rock-salt lanthanum monoselenide, r2SCAN structure by r2SCAN + Boltzmann transport with a constant mean free path (remark: this method missed its lab check; without dispersion, so weakly bound layers or chains may lie too far apart) → weak-field ordinary Hall coefficient at 295 K -2.87 ×10⁻¹⁰ m³/C
Si(111), with one H on each top Si atom, etch step (*Si)SiH2F + H2O(g) → *SiH + SiH2F(OH)(g) (H2O breaking the last Si-Si back bond), 1.15 nm² cell by HSE06-D3(BJ)//r2SCAN+rVV10 (remark: its k-points omit Γ, so the gap may be too wide) → position of the slab's lowest empty electronic level after the step and loss of any gaseous product (vacuum level set to zero) -3.43 eV
H adatom on Co(0001) by transition-state theory on r2SCAN+rVV10 with RPBE's prefactor (remark: this method missed its lab check on barriers) → single-path hopping rate in the most favorable direction at 25 °C 1.9e+10 s⁻¹, single-path hopping rate in the most favorable direction at 100 °C 7.5e+10 s⁻¹, single-path hopping rate in the most favorable direction at 250 °C 3.5e+11 s⁻¹, single-path hopping rate in the most favorable direction at 400 °C 8.5e+11 s⁻¹
glassy InGaZnO4, 18 non-hydroxyl O atoms (those within 4 Å of the defect) at an O vacancy holding two H (charge +2; as one H on metal and a hydroxyl; the missing O was bonded to 1 In and 2 Ga; nearest metals Ga at 1.9 Å, Ga at 2.1 Å, In at 2.3 Å, Zn at 2.9 Å and Zn at 3.1 Å) by DFT (r2SCAN) (remark: not checked against measurements; a learned potential made the glass; includes a lasting rearrangement of the glass; without the cell's charged background, about 0.2 eV higher per unit of positive charge) → mean initial-state chemical shift in O 1s binding energy with respect to the same sites in the defect-free host 0.06 eV
wurtzite aluminium nitride, C at the N position, charge +1, spin 1, about C1 symmetry, nucleus: Al with 3 N at 1.86 to 1.89 Å and 1 C at 1.97 Å, 1.97 Å from the atom with the most spin by PBEsol on HSE06 geometries (remark: the isotropic part lacks core polarization) → ²⁷Al Fermi contact coupling A_iso -18.4 MHz, ²⁷Al anisotropic hyperfine constant b (A∥ = a + 2b) 1.03 MHz
regular near-interface C-C bond in SiO2/polar-face 4H-SiC (model 4), 1.1 Å into the 4H-SiC from interface 1, the Si face, (0001), of 4H-SiC against SiO2, total charge 0, reaction: C-C + H2O → C-OH + H-C by r2SCAN + harmonic transition-state theory (remark: one path at one site in one model; only H's modes are counted, with one too many at the saddle; no tunnelling; not checked against measurements) → kf,H/kf,D at 125 °C 1.6, kf,H/kf,D at 400 °C 1.4, kH/kD for the reverse reaction at 125 °C 1.3, kH/kD for the reverse reaction at 400 °C 1.2
gas-phase dissociative ionization e⁻ + GaMe2(OH2) → GaMe(OH2)⁺ + CH3 + 2 e⁻ by B2GP-PLYP-D3(BJ)//ωB97X-D3(BJ) (remark: not checked against measurements) → reaction threshold energy from thermochemistry at 0 K 8.38 eV
reaction Si3H8* → SiH3SiHSiH3* + H* on Ru/Si-terminated CsCl-type RuSi(110) precovered with 1.2 dmbd per nm², 1.7 nm² cell, dmbd: 2,3-dimethylbutadiene by rev-vdW-DF2 (remark: this method missed its lab check on clean surfaces' barriers; the surface itself rearranges; the clean surface was searched harder than the layer; the clean surface's cell may differ in width) → transition-state destabilization relative to the clean surface, both energies referenced to the gas (positive = less stable) 0.27 eV
a-InGaZnO (In:Ga:Zn = 4:1:1), In atom (neighbours O at 2.10, 2.11, 2.13, 2.16 and 2.19 Å; nearest metal Zn at 3.06 Å; 2.42 Å from the defect) at an O vacancy (charge +2; the missing O was bonded to 3 In and 1 Zn; nearest metals In at 2.4 Å, In at 2.6 Å, Zn at 2.6 Å, In at 2.7 Å and In at 3.3 Å) by HSE06 ΔSCF on r2SCAN geometries (remark: not checked against measurements; a learned potential made the glass; without the cell's charged background, about 0.2 eV higher per unit of positive charge) → In 3d BE shift vs. mean In BE of the defect-free film 0.65 eV
amorphous In-Ga-Zn oxide (In:Ga:Zn = 5:1:6), metal atom (of those within 4 Å) whose 1s level changes most at an O vacancy (charge +2) by LAK on r2SCAN geometries (remark: such values missed their lab check; a learned potential made the glass; some sites include a lasting rearrangement of the glass) → mean absolute ⁶⁷Zn NQCC (C_Q) across 8 sites where that atom is Zn 31.6 MHz, lowest absolute value of C_Q(⁶⁷Zn) across 8 Zn-occupied sites 15.8 MHz, greatest magnitude of C_Q = e²qQ/h for ⁶⁷Zn among 8 sites where the species is Zn 52.8 MHz, 1σ variation over 8 Zn sites in the unsigned ⁶⁷Zn NMR quadrupolar coupling C_Q 14.5 MHz
antipolar Pbca phase of ZrO2 with 12.5% Te substitution on the cation sublattice, stress-free, one quasi-random Zr28Te4O64 cell by DFT (r2SCAN) (remark: not checked against measurements) → minimum pseudocubic lattice parameter 5.094 Å, pseudocubic lattice parameter bpc, with apc ≤ bpc ≤ cpc 5.130 Å, max(apc, bpc, cpc) 5.309 Å
wurtzite-structure AlN containing 16.7 at.% magnesium and 16.7 at.% titanium relative to total cations, stress-free, one quasi-random Al32Mg8Ti8N48 cell, uniform polarization reversal through the layered hexagonal structure by r2SCAN+rVV10 (remark: not checked against measurements) → activation barrier for ferroelectric switching 91.5 meV per formula unit, relative energy of the reversed state (initial state = 0, dopants not redistributed) -1.3 meV per formula unit, half of the polarisation reversal 2P_s along the c-axis 124.4 μC/cm²
Au adatom on Ir(111), unreacted with the surface by r2SCAN+rVV10 (remark: this method missed its lab check) → binding energy relative to the free atom (positive = bound) 3.45 eV
first transition state for Ti-O bond cleavage by HF with H3O⁺ in the TiO2 cluster model TiF3-OTi(OH)3 in water, 3 further explicit waters, etchant at 1 mol/L, its parts already together, a path on which the metal first binds the new group; at this point: Ti-F forms and H transfer by ωB97M-V/SMD//B3LYP-D4 → Ti-O Wiberg bond order (bond to the leaving group) 0.96, central Ti atomic charge (IAO) 1.64 e, intrinsic atomic orbital (IAO) charge of the departing oxygen -0.68 e, Wiberg bond order of the Ti–F bond being formed 0.07
O-site N dopant in a-Ga2O3, at an O site originally bonded to Ga at 1.82 Å, Ga at 1.91 Å, Ga at 1.95 Å, Fermi level at the conduction band minimum, against ½N2 and ½O2 by DFT (r2SCAN) (remark: a learned potential made the glass; not checked against measurements, and a related check on crystals missed; one site in one model) → formation energy at charge +1 6.19 eV, formation energy at charge -1 3.99 eV
AlH(MeCp) adsorbed on Al/Sc-terminated Al3Sc(111) by optB88-vdW//rev-vdW-DF2 (remark: the same calculation in rev-vdW-DF2 missed its lab check) → formation energy (reference species: Al(s), CH4(g), H2(g)) 4.94 eV
monoclinic HfO2 in P21/c, Si on Hf's site next to a vacancy of O, in its lowest form at each charge by hybrid DFT (HSE06) (remark: not checked against measurements) → ΔEf (q = 0) at a hydrostatic volume change ΔV/V0 = -1.5% 40 meV, ΔEf (q = 0) at a hydrostatic volume change ΔV/V0 = +1.5% -49 meV, formation enthalpy change of the defect in charge state 0 with -2% equibiaxial strain in the (001) plane -175 meV, formation enthalpy change of the defect in charge state 0 with +2% equibiaxial strain in the (001) plane -74 meV, strain-induced shift in formation energy for charge state q = 0, uniaxial stress along [100], ε = -1% -15 meV, strain-induced shift in formation energy for charge state q = 0, uniaxial stress along [100], ε = +1% 11 meV
gas-phase negative ion formation via e⁻ + (CF3)2CHOH → CF3CH(O)CF3⁻ + H, parent molecule: hexafluoroisopropanol by PBE0-D3(BJ)//ωB97X-D3(BJ) (remark: not checked against measurements) → reaction threshold energy from thermochemistry at 0 K 1.29 eV
the gas-phase dissociative ionization e⁻ + MoFCl5 → MoCl5⁺ + F + 2 e⁻ by ωB97M-V//ωB97X-D3(BJ) (remark: not checked against measurements) → reaction threshold energy from thermochemistry at 0 K 11.97 eV
aqueous conversion of [Ni(NH3)2(OH)(H2O)3]⁺ (octahedral, triplet) to [Ni(NH3)2(OH)(H2O)2]⁺ (square pyramidal, triplet), balanced by liquid water by PBE0-D3(BJ)/SMD//B3LYP-D4 with no outer waters (remark: not checked against measurements) → standard Gibbs energy difference (products − reactants) at 25 °C 3.9 kJ/mol
single gas-phase pair of neutral Li and Sb atoms, lowest electronic state found, head-on collision, by centre-of-mass energy by scalar-relativistic r2SCAN (remark: not checked against measurements) → r_min at 1 eV 1.838 Å, r_min at 3 eV 1.661 Å, r_min at 10 eV 1.341 Å, r_min at 30 eV 1.037 Å, r_min at 100 eV 0.762 Å, r_min at 300 eV 0.534 Å
the gas-phase dissociative electron attachment e⁻ + toluene → CH2Ph⁻ + H by CCSD(T)//ωB97X-D3(BJ) (remark: not checked against measurements) → reaction threshold energy from thermochemistry at 0 K 2.94 eV
amorphous In-Zn mixed oxide with a molar In-to-Zn ratio of 1:1, In atom (bonded to 6 O at 2.10 to 2.43 Å), defect-free, quenched sample 4 by HSE06 on r2SCAN geometries (remark: such values missed their lab check, which had only other elements; a learned potential made the glass) → C_Q(¹¹⁵In) -185 MHz
epitaxial Os film lattice-matched in plane to bare Ti-terminated TiN(111) by RPBE (remark: the same calculation in r2SCAN+rVV10 missed its lab check on wetting; the slab's magnetism may be an artefact) → differential formation energy per atom of monolayer 1, unstrained bulk metal reference (wetting if negative) 0.07 eV, formation energy per atom of monolayer 2 relative to the unstrained bulk metal 0.74 eV, formation energy per atom of monolayer 3 relative to the unstrained bulk metal 0.26 eV, Δγ = (EML/sub − E_sub − N E_bulk)/A 0.15 J/m², energy released per atom on forming the first monolayer from free gas-phase atoms (positive if exothermic) 7.52 eV